With r²SCAN, we obtain for Si-terminated C54 TiSi2(010) under a thin melt-quenched Al2O3 layer (layer of 49 atoms per nm², mean of 2 samples, cut with its top layer 0.72 Å above the next (Ti) layer, 163 Å² surface cell, with a the shortest axis and c the longest) (remark: a learned potential made the layer; the bare face reconstructs in this cell) a mean Si-Al bond length between added atoms and the substrate of 2.65 Å, a mean Si-O bond length between added atoms and the substrate of 1.73 Å, a mean Ti-Al bond length between added atoms and the substrate of 2.92 Å and a mean Ti-O bond length between added atoms and the substrate of 2.04 Å.